Calculated properties

HSE06+D3(BJ) gives C6H22N2O6P2 (space group P21/c) a theoretical minimum direct band gap of 8.258 eV.

HSE06 predicts that K2Cd2STeSe (space group Cm, no. 8) (+1.5% equibiaxial strain in (001), other strain components zero) has a theoretical minimum direct band gap of 2.168 eV, an E(ε) − E(0) of 1.472 meV per atom and an average in-plane stress (σ_xx + σ_yy)/2 (tensile > 0) of 0.626 GPa.

HSE06 predicts that CdTe (space group P42/mnm) has a theoretical minimum direct band gap of 1.734 eV. Experimentally, CdTe (β, F-43m) has a band gap of 1.44 eV (300 K).

HSE06 predicts that NaAgTlAlS4 (space group I-4, no. 82) has a theoretical minimum direct band gap of 2.432 eV and a hole effective mass (harmonic mean over directions) of 1.261 m_e.

HSE06+D3(BJ) gives germanium tetrafluoride (GeF4) (space group C2/c, no. 15) a theoretical minimum direct band gap of 8.386 eV.

PBEsol gives Pb2GeTe3 (space group Immm, no. 71) a theoretical minimum direct band gap of 0.447 eV.

HSEsol gives InAlO3 (space group R3c, no. 161) (biaxially strained by -3% in the (10-10) plane) a theoretical minimum direct band gap of 4.086 eV.

LDA predicts that MgS (space group P3m1) has a theoretical minimum direct band gap of 3.115 eV.